DFT results

With B3LYP-D4/C-PCM, we obtain for the second intermediate in the aqueous cleavage of the Si-Si bond of Si(SiH3)2(OH)-SiH3 (a cluster model of silicon) by F⁻ with NH4⁺ (3 further explicit waters, etchant at 1 mol/L, its parts already together, associative path; at this point: with the bond broken and a new group on the center) a Si-Si distance (bond to the leaving group) of 4.133 Å, a Si-F distance (new bond) of 1.657 Å and an angle between the new bond and the bond to the leaving group of 92 degrees.
With rev-vdW-DF2, we obtain for the band of the symmetric Mo-O stretch of O bonded to Mo (one mode per cell) at the reacting site after the step Si-H* + MoO2Cl2 → Si-MoO2Cl* + HCl on H/Si(110) at 1 ML coverage (one H atop each surface Si) (1.3 nm² surface cell) (remark: the product may have lower forms) a mean length of the stretching bonds of 1.698 Å.
With HISS, we obtain for an N vacancy in the near-interface region of SiO$_{2}$ on polar-face GaN (3.9 Å into the GaN from interface 1, the Ga face, (0001), of GaN against SiO2, at a site bonded to 4 Ga, Fermi level at the VBM of GaN, against N2 molecules) (remark: one site in one model; not checked against measurements) a formation energy (charge +2) of 0.20 eV, a formation energy (charge +1) of 1.06 eV, a formation energy (charge 0) of 4.47 eV and a formation energy (charge -1) of 7.87 eV.
With r2SCAN+rVV10, we obtain for Hf-doped wurtzite AlN with Hf on 6.25% of cation sites and charge-compensating vacancies on 2.08% of cation sites (zero stress, one Al$_{44}$Hf$_{3}$N$_{48}$ special quasirandom structure (SQS)) a density of 3.889 g/cm³, an effective polar phonon frequency (perpendicular to c) of 649 cm-1 and an effective polar phonon frequency (along c) of 581 cm-1.
With RPBE//r2SCAN+rVV10, we obtain for the removal of one surface atom as AlH3(g) on initially bare RuAl(110), after adsorbing 16.0 H per nm² (1.00 nm² cell) (remark: not checked against measurements; an upper bound; r2SCAN+rVV10's magnetism here may be an artefact) a removal energy (at the easiest site found, with any ligands taken from the surface) of 5.47 eV.
With HISS, we obtain for Hg on Si's site in beta-Si3N4 (P63/m) (net spin 1 μB at charge -1 and 0 μB at charge -2) (remark: such values missed their lab check) a relaxation energy (charge -1, from the geometry of charge -2) of 0.61 eV, a Huang Rhys factor (charge -1, from the geometry of charge -2) of 12, an effective phonon energy (charge -1, along the -1/-2 configuration coordinate) of 39 meV, a relaxation energy (charge -2, from the geometry of charge -1) of 0.69 eV, a Huang Rhys factor (charge -2, from the geometry of charge -1) of 13 and an effective phonon energy (charge -2, along the -1/-2 configuration coordinate) of 44 meV.
Calculations on the cyclic adsorbate cyclo[CH$_{2}$CH$_{2}$CH$_{2}$CH$_{2}$CH$_{2}$] on a Cu(111) slab with detailed balance with unit sticking on optB88-vdW//rev-vdW-DF2 (remark: the same calculation in rev-vdW-DF2 missed its lab check on binding energies) yield a log10 of the desorption rate constant in s⁻¹ (200 °C) of 10.0, a log10 of the desorption rate constant in s⁻¹ (300 °C) of 10.9 and a log10 of the desorption rate constant in s⁻¹ (400 °C) of 11.5.
With HSE06 on r2SCAN geometries, we obtain for an O atom (bonded to 1 Ga and 3 Zn; 3.52 Å from the defect) at an O vacancy holding one H (charge +1; as H on metal; the missing O was bonded to 1 Ga and 2 Zn; nearest metals Ga at 1.9 Å, Zn at 2.0 Å, Zn at 2.6 Å, Zn at 2.8 Å and Zn at 2.9 Å) in gallium zinc oxide (amorphous, 1 Ga per 5 Zn) (remark: such values missed their lab check; a learned potential made the glass; includes a lasting rearrangement of the glass) a quadrupole coupling C_Q of ¹⁷O of -3.30 MHz.
Calculations on HCl adsorbed on amorphous SiO2 with 2.1 OSiMe3 and 2.1 OH per nm² (coverage 0.69 per nm², intact) with CCSD(T)-corrected RPA+rSE//r2SCAN+rVV10 (remark: not checked against measurements; one small patch, and a learned potential made the glass; the surface is metastable, as it has a lower form) yield an adsorption energy (negative if bound) of -0.35 eV.
With harmonic transition-state theory on optB88-vdW//rev-vdW-DF2, we obtain for the reaction Cu(dmap)2* → Cu(CH3N(CH3)CH2C(CH3)O)(dmap)* + H* on Al-terminated θ-CuAl2(001) precovered with 21.9 Cu per nm² (1.83 nm² cell, dmap: 1-dimethylamino-2-propoxide) (remark: the same calculation in rev-vdW-DF2 missed its lab check on clean surfaces' barriers; the layer has a lower arrangement that the search missed; the barrier may be far too high, as the path may not begin at the reactant's lowest pose; the surface itself rearranges; the layer rearranges into a lower form than its reference; the layer is metastable; may be too fast, as any rise to the separated fragments isn't counted) a log10 of the reaction probability per collision from the gas (300 °C) of 0.0.
Calculations on an O atom (neighbours Zn at 1.94 Å (which has 3 O), In at 2.09 Å (6 O), In at 2.16 Å (6 O); 3.1 Å from the defect) at an O vacancy (charge 0; the missing O was bonded to 1 In, 1 Ga and 1 Zn; nearest metals Zn at 1.5 Å, Ga at 1.7 Å, In at 2.7 Å, Zn at 3.2 Å and Zn at 3.4 Å) in amorphous phase of In-Ga-Zn-O with 5:1:6 cation stoichiometry with HSE06 on r2SCAN geometries (remark: such values missed their lab check; a learned potential made the glass; it may ionize in a larger cell) yield a quadrupole coupling C_Q of ¹⁷O of 4.23 MHz and a field-gradient asymmetry η of 0.44.
With HSE06 on r2SCAN+rVV10 geometries, we obtain for monoclinic (P21/c) ZrO2 with Al on 6.25% of the cation sites and Ta on 6.25% of the cation sites (clamped to the polar phase's (001) plane at 0% biaxial strain, in its own lowest orientation, one quasi-random Zr28Al2Ta2O64 cell) (remark: not checked against measurements) a theoretical band gap (counting any defect levels) of 5.10 eV.
With r2SCAN+rVV10, we obtain for an O vacancy near the interface of SiO2 on the polar faces of 4H-SiC (3.1 Å into the amorphous SiO2 from interface 1, the Si face, (0001), of 4H-SiC against SiO2, total charge 0, reaction: Si-Si + H2O → Si-OH + H-Si) (remark: one path at one site in one model; not checked against measurements) an energy of the initial state relative to the neutral site alone and H2O in the gas of -0.39 eV and an energy of the final state relative to the neutral site alone and H2O in the gas of -1.27 eV.
With ωB97M-V//PBE0-D3(BJ), we obtain for the gas-phase reaction Ti(N(CH3)2)4 → TiH(N(CH3)2)3 + CH3NCH2 (remark: not checked against measurements) a reaction enthalpy at 298 K of 184.2 kJ/mol.
With ωB97M-V//ωB97X-D3(BJ), we obtain for the gas-phase ion-pair formation e⁻ + Ge(OMe)3 → Ge(OMe)2⁻ + OCH3⁺ (rearranged) + e⁻ (remark: not checked against measurements) a thermochemical threshold energy at 0 K of 8.36 eV.
With r2SCAN meta-GGA, we obtain for AlN (wurtzite), Lu content 25% of cation sites (zero stress, one Al$_{36}$Lu$_{12}$N$_{48}$ special quasirandom structure (SQS)) a static permittivity perpendicular to c (at fixed strain) of 9.01 and a static permittivity along c (at fixed strain) of 11.48.